{"formula": "amorphous indium gallium zinc oxide with an atomic ratio of In:Ga:Zn = 1:4:1", "case": "Zn atom (bonded to 4 O at 1.90 to 2.06 Å), pristine structure from quench run 4", "xc": "r2SCAN with semicore states", "remark": "such values missed their lab check; a learned potential made the glass", "⁶⁷Zn quadrupole coupling constant (C_Q) [MHz]": 22.6}
{"formula": "amorphous In-Zn oxide (In:Zn = 1:5)", "case": "Zn atom (bonded to 4 O; 2.83 Å from the defect) at interstitial H (charge +1; as a hydroxyl; nearest metals Zn at 2.4 Å, Zn at 2.4 Å, Zn at 2.5 Å, Zn at 2.8 Å and Zn at 2.8 Å)", "xc": "LAK on r2SCAN geometries", "remark": "such values missed their lab check; a learned potential made the glass", "⁶⁷Zn quadrupole coupling constant (C_Q) [MHz]": 25.6}
{"formula": "amorphous indium gallium zinc oxide with an atomic ratio of In:Ga:Zn = 2:3:1", "case": "Zn atom (bonded to 4 O; to 5 O without the defect; 3.39 Å from the defect) at interstitial H (charge -1; as H on metal; nearest metals Ga at 1.7 Å, Zn at 1.8 Å, Ga at 2.7 Å, Ga at 3.1 Å and In at 3.2 Å)", "xc": "HSE06 on r2SCAN geometries", "remark": "such values missed their lab check; a learned potential made the glass; usually not the lowest form at this charge", "⁶⁷Zn quadrupole coupling constant (C_Q) [MHz]": 26.3}
{"formula": "amorphous indium gallium zinc oxide with an atomic ratio of In:Ga:Zn = 2:1:3", "case": "Zn atom (bonded to 4 O at 1.97 to 2.03 Å), pristine structure from quench run 4", "xc": "r2SCAN with semicore states", "remark": "such values missed their lab check; a learned potential made the glass", "⁶⁷Zn quadrupole coupling constant (C_Q) [MHz]": -4.2}